First-principles data

Task: estimate the DFT-r2SCAN result for RbInSeS (P2/m).
Answer: formation energy referenced to the R-3m phases of RbInS2 and RbInSe2 13.77 meV atom⁻¹